Simulation summary

Task: estimate the r2SCAN result for Hg2Cd2S3Se (P3m1) (under biaxial strain of -1.5% in the (11-20) plane).
Answer: E(ε) − E(0) 2.821 meV per atom and avg. in-plane stress (+ = tension) -1.042 GPa